| crystal | system | functional | remark | ground-state Ga partial charge from intrinsic atomic orbitals [e] |
|---|---|---|---|---|
| amorphous HfO₂/amorphous InGaZn₄O₇ heterostructure | Ga atom (bonded to 3 O at 1.86 to 1.89 Å and 1 N at 1.93 Å; bonded to the added N; 0.4 Å into the amorphous InGaZn4O7 from the interface) at an O vacancy with added N (charge +1; 0.2 Å into the amorphous HfO2 from the interface) in a stack | HSE06 | one small model of the interface | 0.88 |
| pseudomorphic Al₀.₂₅Ga₀.₇₅N/GaN(0001) | Ga atom (bonded to 3 N at 1.87 Å; 2.4 Å from the defect's centre; 1.7 Å into the Al0.25Ga0.75N from the interface at the Ga face (0001) of GaN) at an N vacancy (charge +3; 1.0 Å into the Al0.25Ga0.75N from the interface at the Ga face (0001) of GaN) in a stack | HSE06 | one small model of the interface; the alloy is an ordered stand-in | 0.88 |
| Al₀.₂₅Ga₀.₇₅N with Si₃N₄ films on its polar faces | Ga atom (bonded to 4 N at 1.84 to 1.97 Å; 1.8 Å from the defect's centre; 1.5 Å into the Al0.25Ga0.75N from the interface at the N face (000-1) of Al0.25Ga0.75N) at an N dangling bond (backed by three Ga) (charge -1; 1.0 Å into the Al0.25Ga0.75N from the interface at the N face (000-1) of Al0.25Ga0.75N) in a stack | HSE06 | one small model of the interface | 0.88 |